With DFT-r2SCAN, we obtain for a Si dangling bond (backed by two Si and one O) near the interface of Hf0.5Zr0.5O2/SiO2 on Si(001) (0.6 Å into the Si from interface 1, the upper (001) face of Si against SiO2, Fermi level at the VBM of Si, against H2 molecules) (remark: one site in one model; not checked against measurements) a defect formation energy from the H-passivated site, charge state +1 of 1.09 eV, a defect formation energy from the H-passivated site, charge state 0 of 1.21 eV and a defect formation energy from the H-passivated site, charge state -1 of 2.28 eV.
With DFT-r2SCAN, we obtain for a Si dangling bond (backed by three Si, a centre of the Pb family) near the interface of Si(110) with a SiO2 interlayer beneath HfO2 (0.8 Å into the Si from interface 1, the upper (110) face of Si against SiO2, Fermi level at the VBM of Si, against H2 molecules) (remark: one site in one model; not checked against measurements) a defect formation energy from the H-passivated site, charge state +1 of 1.13 eV, a defect formation energy from the H-passivated site, charge state 0 of 1.09 eV and a defect formation energy from the H-passivated site, charge state -1 of 1.74 eV.
With HISS, we obtain for an unsaturated bond on a Si atom bonded to three C atoms, close to the interface of SiO2 on 4H-SiC(1-100) (0.4 Å into the 4H-SiC from interface 2, Fermi level at the VBM of 4H-SiC, against H2 molecules) (remark: one site in one model; a nearby site is lower; a lower state of another sort isn't counted; not checked against measurements) a defect formation energy from the H-passivated site, charge state 0 of 1.60 eV.
Calculations on Si dangling bond with two Si and one O back bonds near the Si(001)/Al2O3 interface (0.6 Å into the Si from interface 1, the upper (001) face of Si against Al2O3, Fermi level at the VBM of Si, against H2 molecules) with HISS (remark: one site in one model; not checked against measurements) yield a defect formation energy from the H-passivated site, charge state +1 of 0.59 eV, a defect formation energy from the H-passivated site, charge state 0 of 1.26 eV and a defect formation energy from the H-passivated site, charge state -1 of 2.54 eV.
With DFT-r2SCAN, we obtain for a Si dangling bond (backed by three Si, a model of the Pb1 centre) near the interface of model 4 of the SiO2/Si(001) interface (0.8 Å on the Si side of interface 2, E_F − E_VBM(Si) = 0, against free H2 molecules) (remark: one site in one model; not checked against measurements) a defect formation energy from the H-passivated site, charge state +1 of 1.29 eV, a defect formation energy from the H-passivated site, charge state 0 of 1.00 eV and a defect formation energy from the H-passivated site, charge state -1 of 1.79 eV.
With DFT-r2SCAN, we obtain for a germanium dangling bond back-bonded to three oxygen atoms near the interface of GeO2 with Ge(001) (depth 3.6 Å in a-GeO2 from interface 2, Fermi level at the Ge valence-band maximum, referenced to H2 molecules) (remark: one site in one model; not converged with the cell's size; not checked against measurements) a defect formation energy from the H-passivated site, charge state +1 of 1.36 eV.
Calculations on a Si dangling bond (backed by two N and one O) near the interface of Si4O5N2 on Si(001) (1.9 Å into the amorphous Si4O5N2 from interface 1, Fermi level at the VBM of Si, against H2 molecules) with DFT-r2SCAN (remark: one site in one model; not checked against measurements) yield a defect formation energy from the H-passivated site, charge state +1 of 1.08 eV, a defect formation energy from the H-passivated site, charge state 0 of 1.77 eV and a defect formation energy from the H-passivated site, charge state -1 of 3.13 eV.
Calculations on a near-interface Si dangling bond with three O back-bonds at SiO2/Si-strained Si0.75Ge0.25(110) (4.3 Å into the amorphous SiO2 from interface 2, Fermi level at the VBM of Si0.75Ge0.25, against H2 molecules) with DFT-r2SCAN (remark: one site in one model; not checked against measurements) yield a defect formation energy from the H-passivated site, charge state +1 of 1.63 eV and a defect formation energy from the H-passivated site, charge state 0 of 1.92 eV.
With HISS, we obtain for an O dangling bond (backed by two Al) near the interface of amorphous Al2O3 on monolayer WSe2 (1.3 Å into the amorphous Al2O3 from interface 1, Fermi level at the VBM of monolayer WSe2, against H2 molecules) (remark: one site in one model; not checked against measurements) a defect formation energy from the H-passivated site, charge state -1 of 1.95 eV.
With DFT-HSE06, we obtain for a threefold-coordinated Ge atom with one dangling bond and three Ge neighbours, near the interface between Al2O3 and Ge(001) (0.5 Å into the Ge from interface 2, the lower (001) face of Ge against Al2O3, Fermi level at the VBM of Ge, against H2 molecules) (remark: one site in one model; not checked against measurements) a defect formation energy from the H-passivated site, charge state +1 of 1.04 eV, a defect formation energy from the H-passivated site, charge state 0 of 0.71 eV and a defect formation energy from the H-passivated site, charge state -1 of 0.79 eV.
With HISS, we obtain for a 2Ga+1Al-backed N dangling-bond trap near Si3N4 on polar-face Al0.25Ga0.75N (in Al0.25Ga0.75N at a distance of 1.1 Å from its N-face (000-1) interface with Si3N4 (no. 2), Fermi level at the top of the Al0.25Ga0.75N valence band, taking molecular H2 as the reference) (remark: one site in one model; not checked against measurements) a defect formation energy from the H-passivated site, charge state 0 of 2.65 eV and a defect formation energy from the H-passivated site, charge state -1 of 4.63 eV.
Calculations on a near-interface As dangling bond backed by Al, Ga and In (one each) in an Al2O3 on As-terminated In0.5Ga0.5As(001) stack (0.8 Å into the In0.5Ga0.5As from interface 2, the lower As-terminated (001) face of In0.5Ga0.5As against Al2O3, Fermi level at the VBM of In0.5Ga0.5As, against H2 molecules) with DFT-r2SCAN (remark: one site in one model; the defect moves or rebonds away from this site; not checked against measurements) yield a defect formation energy from the H-passivated site, charge state +1 of 0.08 eV.